Calculated properties

Crystal & System & Functional & Remark & Result \\
\hline
near-surface C out-diffusion in Rh(100) & 1.7 carbon atoms per square nanometer, reaching the best surface site from the best buried site no deeper than 2.15 Å & BEEF-vdW on rescaled rev-vdW-DF2 geometries & - & overall classical barrier height (ZPE excluded) 0.53 eV \\
clean Ru(0001) & reaction SiH(NMe2)3 → Si(NMe2)3* + H* (SiH(NMe2)3 = tris(dimethylamino)silane) at a full inhibitor layer of (dimethylamino)trimethylsilane (bound by SiMe3(NMe2) → SiC5H14N* + ½ H2; 1.9 per nm²), less one molecule per cell,, in-plane cell area 1.57 nm², pressure of the gas 10 Pa & transition-state theory on r2SCAN+rVV10 & not checked against measurements; assumes that the H is carried off; with estimated vibrations & log₁₀ of the net reaction rate per surface site (s⁻¹) at 150 °C, side reactions ignored 4.3; log₁₀ of the net reaction rate per surface site (s⁻¹) at 250 °C, side reactions ignored 4.3; log₁₀ of the net reaction rate per surface site (s⁻¹) at 350 °C, side reactions ignored 4.2 \\